First-principles data

gaseous Mn(dmamp)2, dmamp: 1-dimethylamino-2-methyl-2-propoxo | PBE0-D3(BJ) | dipole moment of the molecule, μ 3.81 D | highest occupied molecular orbital (HOMO) energy -4.90 eV | calculated HOMO-LUMO energy gap 4.53 eV | E_ZPE 1047.8 kJ mol⁻¹ | standard entropy S° at 298 K 639 J/(mol K) | harmonic wavenumber of the most intense infrared absorption 3002 1/cm
gaseous Bi(SiH3), name: (silyl)bismuth | ωB97M-V without VV10//ωB97X-D3(BJ) | permanent dipole moment (PDM) 0.64 D
gaseous Co(SiH3)(CO)2 | ωB97X-D3(BJ) (remark: a ground state's spin is unsure) | electric dipole magnitude 4.18 D
gaseous GaMe3(SMe2), name: (dimethyl sulfide)trimethylgallium | ωB97M-V without VV10//ωB97X-D3(BJ) | permanent dipole moment (PDM) 3.77 D
isolated Rh⁰–Sb⁰ atom pair, lowest state found, positive when the dipole vector (− to +) points toward Sb | scalar-relativistic r2SCAN | dipole at 1.4 Å internuclear separation 1.03 D | dipole at 1.5 Å internuclear separation 0.80 D | dipole at 1.6 Å internuclear separation 0.49 D | dipole at 1.8 Å internuclear separation 0.20 D | dipole at 2 Å internuclear separation 0.04 D | dipole at 2.2 Å internuclear separation -0.16 D
isolated Pt⁰–Hg⁰ atom pair, lowest state found, positive when the dipole vector (− to +) points toward Hg | scalar-relativistic r2SCAN | dipole at 1 Å internuclear separation -0.62 D | dipole at 1.1 Å internuclear separation -1.30 D | dipole at 1.2 Å internuclear separation -1.00 D | dipole at 1.3 Å internuclear separation -1.39 D | dipole at 1.4 Å internuclear separation -0.50 D | dipole at 1.5 Å internuclear separation 0.04 D
gaseous GeH3(SiMe3), name: (trimethylsilyl)germane | ωB97M-V without VV10//ωB97X-D3(BJ) | permanent dipole moment (PDM) 1.53 D
gaseous IrF(CO), name: carbonylfluoroiridium | ωB97M-V without VV10//ωB97X-D3(BJ) | permanent dipole moment (PDM) 2.17 D